Ba2IrMnO6 (Fm-3m)
functional: r2SCAN meta-GGA
remark: doubtful
density of states within about 0.4 eV of the Fermi level: 0.393 states/eV per atom
spin polarisation near the Fermi level: -22.11 %

TaWS₄ (R3m, no. 160), P-on-S substitution (site 4 of 4), 1 in 16
functional: HSE06+D3(BJ)
density of states within about 0.4 eV of the Fermi level: 0.265 states/eV per atom